Simulation summary

a 4-atom Sn cluster on Ru(0001), with a quarter layer of O in hcp hollows (2×2), lowest form found, unreacted with the surface
functional: PBEsol
remark: the same calculation in r2SCAN+rVV10 missed its lab check; the program warned about an electronic state
Eb/n relative to isolated gas-phase atoms (positive = bound): 4.40 eV

gas-phase reaction CH3C(CH2)NCH2 → CH2CCH2 + CH2NH
functional: r2SCAN-D4//PBE0-D3(BJ)
remark: not checked against measurements
enthalpy change for the reaction at 298 K: 147.8 kJ mol⁻¹

gas-phase reaction SbH2(OtBu) → SbH + tBuOH
functional: PBE0-D3(BJ)
remark: not checked against measurements; the products need a change of spin
ΔH‡_298K for a single step: 183.3 kJ mol⁻¹
Δ‡S (one step, 298 K, 1 bar): 0 J/(mol K)

the reaction Ni(iPr-dad)2(g) + 6 SiH2Cl2(g) → NiSi2(s) + iPr-dad(g) + 4 SiHCl3(g) + CH3CHCH2(g) + CH2CCH2(g) + 2 HCN(g) + 6 H2(g), iPr-dad: 1,4-diisopropyl-1,4-diazabutadiene
functional: RPBE//rev-vdW-DF2
remark: this method missed its lab check, putting depositions too far uphill
electronic reaction energy ΔEr: 3.41 eV
free energy change of the reaction at 200 °C, 1 bar of each gas: -2.97 eV
free energy change of the reaction at 300 °C, 1 bar of each gas: -4.10 eV
free energy change of the reaction at 400 °C, 1 bar of each gas: -5.23 eV

asymmetric 74° grain boundary (-2 -8 5)/(6 -2 9) in L10 TiAl
functional: r2SCAN + Landauer transport
remark: this method missed its lab check on pure metals' clean boundaries; a lower structure may exist; a form of nearly equal energy has another resistance; without spin, though a magnetic state lies lower
resistance-area product: 1.35 fΩ m²
average reflection probability R for electrons incident from the (-2 -8 5) grain: 54.0 %
average reflection probability R for electrons incident from the (6 -2 9) grain: 52.2 %
G/A (Landauer): 0.3929 ×10¹⁵ S/m²

SiO2, primary knock-on oxygen atom, alpha-quartz lattice, 180-atom simulation box at 0 K, single 17.2 eV recoil event along [1 -0.75 -0.25 0.2] from a site 2-fold coordinated by Si, 66° off head-on with a bonded neighbor, O atom 3.0 Å along and 1.4 Å off the launch line
functional: r2SCAN molecular dynamics
remark: may be off, as a trajectory didn't conserve energy well
displacement of the primary knock-on atom from its lattice site at 29 fs: 2.74 Å
displacement of the primary knock-on atom from its lattice site at 41.4 fs: 3.26 Å
displacement of the primary knock-on atom from its lattice site at 64.2 fs: 3.69 Å
displacement of the primary knock-on atom from its lattice site at 94.18 fs: 3.92 Å
displacement of the primary knock-on atom from its lattice site at 138.39 fs: 3.64 Å
displacement of the primary knock-on atom from its lattice site at 207.98 fs: 3.36 Å

TiN(001)/a-HfO2/TiN(001) (+5.2 O/nm²), Ti atom (bonded to 2 O at 1.74 to 1.86 Å and 2 N at 1.96 to 2.00 Å; 1.6 Å from the defect's centre; 1.0 Å outside the electrode's outer plane) at a Ti vacancy (in the electrode's outer plane) in a stack
functional: r2SCAN ΔSCF
remark: atoms' shifts narrowly missed their lab check; one small model of the interface; the stack has a lower, rebuilt form; atoms move off their sites
titanium 2p3/2 photoelectron binding energy Eb below the Fermi level, calibrated to one experimental reference line: 456.30 eV
shift in the titanium 2p binding energy from its average in the interior of the electrode in the structure without the defect: 1.24 eV

H-terminated Si(001)-(2×1) except at the reaction site, reaction SiCl4(g) → SiCl3* + Cl* (dissociative adsorption) at neighbouring atoms of two dimers in one row (bare Ge and bare Ge), 2.36 nm² surface cell
functional: RPBE//r2SCAN+rVV10
remark: r2SCAN+rVV10 missed its lab check on barriers; a barrierless path may exist
forward reaction barrier from the adsorbed state: 0.44 eV
ETS − E(separated reactants): 0.66 eV
reverse activation energy: 1.77 eV
Ea,overall (largest energy increase from any state to a later one): 0.66 eV

EtSH adsorbed on bare amorphous InGaZnO4, associative (non-dissociative) adsorption at 0.86 nm⁻²
functional: r2SCAN+rVV10 in VASP
remark: not checked against measurements; one small patch, and a learned potential made the glass; at best metastable, as a reacted form is lower in r2SCAN+rVV10
adsorption energy E_ads (negative = exothermic): -1.19 eV

bare Si(100) in the p(2×2) buckled-dimer reconstruction, C atom (in C2H6Ga; bonded to 3 H and Ga; one of 2 alike) of reacted GaMe3 (split into C2H6Ga (on Si) and CH3 (on Si)), adsorbed at an areal density of 0.85/nm²
functional: r2SCAN ΔSCF on r2SCAN+rVV10 geometries
remark: its lab check passed, but had no case like this; other products may be lower
C 1s BE (vs. E_vac of the adsorbate-free surface, one-point calibration to experiment): 288.87 eV

a free-standing (101) film of 6 cation layers cut from tetragonal (P42/nmc) ZrO2, indexed on a 3.6 × 3.6 × 5.2 Å cell, bare, doped with 2 Al for Zr and 1 O vacancy per 45 Å² cell, dopants in the second cation layer
functional: r2SCAN+rVV10
remark: not checked against measurements
ΔE_sol vs. corundum and monoclinic ZrO2: 0.789 eV per Al
change in E_vac(dopant side) − E_vac(far side) due to doping: -0.77 eV

one O atom filling a single Co vacancy 0.7 Å beneath the Si-terminated (111) facet of CoSi2, O does not stay on-site when relaxed
functional: r2SCAN+rVV10 on rescaled rev-vdW-DF2 geometries
remark: the same calculation in rev-vdW-DF2 missed its lab check on pure metals; the thin clean slab is slightly more stable with its upper planes slid
E_sub (O vs. H2O(g) − H2(g), Co vs. FM solid Co): 1.18 eV
E_segr from a like site at 3.8 Å depth to this site (negative if exothermic): -0.77 eV

Si2N2O (Cmc21), vacancy on the silicon sublattice, -1 charge state, S = 1/2, symmetry close to C1
functional: DD-PBE0 on HSE06 geometries
remark: this charge is never the stable one
spin population summed over all N atoms: 0.90 electrons
spin population summed over all O atoms: 0.09 electrons
spin population summed over all Si atoms: 0.01 electrons

F on O's site in amorphous In-Zn oxide (In:Zn = 1:3), at an O site originally bonded to Zn at 1.92 Å, Zn at 2.15 Å, In at 2.17 Å, In at 2.43 Å
functional: r2SCAN
remark: a learned potential made the glass; not checked against measurements; one site in one model
reaction energy for filling the oxygen vacancy with ½F2 (charge state 0 → +1, Fermi level at the CBM, negative if favorable): -4.85 eV
reaction energy for filling the oxygen vacancy with ½F2 (charge state +2 → +1, Fermi level at the CBM, negative if favorable): -4.32 eV

interstitial O in a stack of monoclinic HfO2(010) sandwiched between Pt(111) electrodes, 1.9 Å from the outermost electrode layer at interface 2, areal density 9.4×10¹³ cm⁻²
functional: PBEsol
remark: one site in one model
number of electrons transferred from the defect to the electrode (Bader): -0.82
Bader charge of the O atom: -1.07 e

amorphous Ga-Zn-O with Ga:Zn = 1:2, Ga atom (bonded to 4 O; 3.36 Å from the defect) at an O vacancy holding two H (charge +2; as one H on metal and a hydroxyl; the missing O was bonded to 1 Ga and 3 Zn; nearest metals Ga at 1.9 Å, Zn at 1.9 Å, Zn at 2.1 Å, Zn at 2.8 Å and Zn at 3.3 Å)
functional: r2SCAN
remark: such values missed their lab check; a learned potential made the glass
⁷¹Ga NMR quadrupolar coupling parameter C_Q: -7.9 MHz
quadrupolar asymmetry: 0.65

hydrogenated a-SiCN containing 21 atom % H (Si46N32C26H28 supercell), reaction Si-N + H2O → Si-OH + H-N of one molecule with one Si-N bond, single bond of length 1.84 Å chosen for a low saddle-point energy, nearest neighbours 1 N and 3 C for the attacked Si and 3 Si for the leaving N, angles to the bond at the latter 84° and 132°
functional: transition-state theory on r2SCAN+rVV10
remark: not checked against measurements; the glass is a bond-switching model; this glass's gap and easiest reactions may be those of defects; no tunnelling or back reaction
log10 of the rate constant in s⁻¹ from the pre-reaction complex at 400 °C: 8.6
log10 of the rate in s⁻¹, normalized per bond, at the equilibrium gas loading for 1 bar and 400 °C: 4.6
log10 of the rate constant in s⁻¹ from the pre-reaction complex at 900 °C: 9.7
log10 of the rate in s⁻¹, normalized per bond, at the equilibrium gas loading for 1 bar and 900 °C: 4.7

isolated Cl adatom on Ta(110)
functional: PBEsol
remark: not checked against measurements
adsorption energy referenced to the isolated gas-phase atom (negative if bound): -5.056 eV

wurtzite GaN alloyed with Y at 8.33% of the cation sites, (0001) film, in-plane biaxial strain -3%, a single quasi-random Ga44Y4N48 configuration
functional: r2SCAN+rVV10
remark: not checked against measurements
static dielectric constant in the c-plane, strain-clamped: 9.54
low-frequency dielectric constant for E ∥ c, clamped cell: 10.95

wurtzite AlN alloyed with Nd at 16.7% of the cation sites, zero stress, one Al40Nd8N48 special quasirandom structure (SQS)
functional: HSE06
√(C33^D/ρ): 8.67 km/s

hydrogenated amorphous silicon carbonitride (SiCN:H) with 39% H (modelled as Si36N22C28H54), reaction Si-N + HF → Si-F + H-N of one molecule with one Si-N bond, at one 1.76 Å bond picked for a low transition state, with the attacked Si bonded to 1 H, 1 N and 2 C, and the leaving N to 3 Si at angles of 106° and 117° to the bond, before the molecule comes
functional: r2SCAN+rVV10
remark: the glass is a bond-switching model
Bader atomic charge Q of the attacked silicon centre: 2.83 e
leaving N Bader charge: -2.31 e

gaseous Zr(SH)2, name: bis(sulfanyl)zirconium
functional: r2SCAN-D4//ωB97X-D3(BJ)
remark: not checked against measurements; a ground state's spin is unsure
ionization energy without geometry relaxation: 7.09 eV
IE_ad: 6.79 eV
electron affinity (vertical): 1.04 eV
EA_ad: 1.23 eV

aqueous oxidation of the Si-Si bond of SiH-Si across the dimer of a nine-atom cage cut from Si(100) and capped with H (a cluster model of silicon) by HO2⁻, 3 addl. explicit H2O, 1 M etchant, alt. path (not lowest found), stepwise oxidation
functional: LC-ωPBE-D3(BJ)/SMD//B3LYP-D4
remark: this method missed its lab check
Δ‡G at 25 °C (greatest increase from the reactants or any preceding local minimum): 76.7 kJ mol⁻¹

Al3Ta (I4/mmm), (213) slab, outer planes as cut: Al/Al/Ta/Al at depths of 0.0/0.4/0.7/1.1 Å, axes: 3.8 × 3.8 × 8.6 Å
functional: RPBE//rev-vdW-DF2
remark: not checked against measurements
vacuum work function: 4.09 eV
expt.: Al3Ta (phase not stated): work function = 3 eV (1500 K, approximate)